DFT results

The complex formed by a substitutional carbon impurity at the oxygen site and a substitutional hafnium impurity at the zirconium site (C_O–Hf_Zr) in monoclinic zirconium(IV) oxide (charge +1, spin 1/2, on the O site with 3 Zr at a mean 2.09 Å, about C1 symmetry, nucleus: Zr with 7 O at 2.04 to 2.29 Å, 3.15 Å from the atom with the most spin) was studied in r2SCAN on HSE06 geometries, where its ⁹¹Zr nuclear quadrupole coupling constant (NQCC) equals -27.4 MHz and its Voronoi spin population of the atom equals 0.013 electrons.
Within HSE06 hybrid DFT, N on O's site next to P on Si's site in ZrSiO4 in I41/amd (charge +1, spin 1/2, about Cs symmetry, nucleus: Zr with 7 O at 2.12 to 2.42 Å and 1 N at 2.33 Å, 2.33 Å from the atom with the most spin) is found to have a ⁹¹Zr nuclear quadrupole coupling constant (NQCC) of -32.3 MHz, an electric field gradient asymmetry parameter of 0.16, a Voronoi spin population of the atom of -0.012 electrons, a local s-channel spin population (PAW-sphere projection) of -0.002 electrons, a Np↑ − Np↓ in the atom's PAW sphere of -0.001 electrons and a Nd↑ − Nd↓ in the atom's PAW sphere of -0.009 electrons.